Formula & Symmetry & Method & Remark & Result \\
\hline
Fe$_{2}$HfSe$_{4}$ & P$\bar{1}$, triclinic & r2SCAN+rVV10 & - & average volume per atom 23.0 Å³/atom \\
Sc4B3Bi & Cmme & DFT (r2SCAN) & - & max. atomic moment 0.80 μ_B; magnetization 0.00 T; modulus of the electron spin polarization P(E$_{F}$) 1 %; FM stabilisation energy against the most favourable competing order -82 meV per magnetic atom \\
Ge$_{5}$Se$_{4}$S & Pnma, orthorhombic & r2SCAN+rVV10 & - & calculated E$_{g}$^dir 0.86 eV \\
La$_{8}$Fe$_{4}$Ti$_{4}$As$_{3}$N$_{12}$S(112) surface & P4mm, tetragonal & DFT (r2SCAN) & - & surface energy 1.09 J m⁻² \\
Li$_{4}$HgNiO$_{3}$ & P4/mmm, tetragonal & DFT (r2SCAN) & - & net spin moment 0.00 μB/atom \\
Nd2Mn2AlGeSi2 & Amm2 & DFT (r2SCAN) & 4f moments left out & max. atomic moment 3.48 μ_B; magnetization 0.00 T; modulus of the electron spin polarization P(E$_{F}$) 0.00 %; FM stabilisation energy against the most favourable competing order -52.9 meV per magnetic atom \\
La3Re3O11 & Pn-3 & DFT (r2SCAN) & - & average volume per atom 12.4 Å³/atom \\
CsBaYAl2V8Si14O46 & P1 & r2SCAN+U+rVV10 & the magnetic order is undecided & net spin moment 0.05 μB/atom \\
LiTa$_{3}$N$_{4}$ & Pmma, orthorhombic & DFT (r2SCAN) & - & bulk modulus 292 GPa \\
YTi$_{2}$O$_{5}$ & C2/c, monoclinic & r2SCAN+U & - & average volume per atom 12.6 Å³/atom \\
Co$_{2}$TiSi(110) surface & Pnma, orthorhombic & DFT (r2SCAN) & - & workfunction 4.77 eV \\
TlWO$_{3}$ & I4$_{1}$/a, tetragonal & r2SCAN+U & - & D$_{calc}$ 9.78 g/cm3; energy above the convex hull of competing phases 40 meV atom⁻¹; N(E$_{F}$) 0.19 per eV per atom \\
NiP$_{2}$Se$_{7}$ & C2/m, monoclinic & r2SCAN+rVV10 & - & ΔE$_{f}$ -0.13 eV per atom \\
Y2GaP3 & Pmn21 & r2SCAN+rVV10 & - & ΔE$_{f}$ -1.38 eV per atom \\
MgPNS$_{2}$ & I4$_{1}$/a, tetragonal & r2SCAN+rVV10 & - & calculated E$_{g}$^dir 3.74 eV \\
Ba$_{3}$Cu$_{2}$O$_{5}$ & P4/mmm, tetragonal & DFT (r2SCAN) & - & net spin moment 0.00 μB/atom \\